Calculated properties

We ran PBEsol on a (0 1 0) slab of InGa2AlP4 [Cm, monoclinic] (7.8 Å thick film) and found that its surface energy γ is 0.7 J/m².

We ran PBE on a (1 1 0) slab of thortveitite-type In2Ge2O7 (10.6 Å thick film) and found that its surface energy γ is 0.7 J/m².

When a (1 1 0) slab of LaSO [Cmce, orthorhombic] (10.7 Å thick film) is calculated with LDA (remark: doubtful: it includes the strain energy of another functional's geometry), the surface energy γ is 1.2 J/m².

When a (0 1 0) slab of NbW3 [Cmmm, orthorhombic] (4.5 Å thick film) is calculated with PBEsol, the surface energy γ is 3.2 J/m².

When a (0 1 0) slab of NbVO5 [Cm, monoclinic] (3.7 Å thick film) is calculated with PBEsol, the surface energy γ is 0.5 J/m².

We ran PBE on a (1 1 0) slab of LaAu [Pm-3m, cubic] (10.5 Å thick film) (remark: doubtful: it includes the strain energy of another functional's geometry) and found that its surface energy γ is 0.8 J/m².

We ran PET-OMAD-S (machine-learned potential) on a (10-10) slab of h-MgO [P6_3/mmc, hexagonal] (15.1 Å thick film) and found that its surface energy γ is 1.2 J/m². Measurements on MgO (Fm-3m) find a mean surface energy of 1 J/m² (298 K).

When the (11-20) surface of Mg3P2 [P-3m1] (10.3 Å film) is calculated with r2SCAN (remark: doubtful: it includes the strain energy of another functional's geometry), the surface energy γ is 1.0 J/m².